Computed values

formula	space group	theory	calculated band gap [eV]
Li₂GeSiS₄	#42	HSE06 hybrid DFT	2.2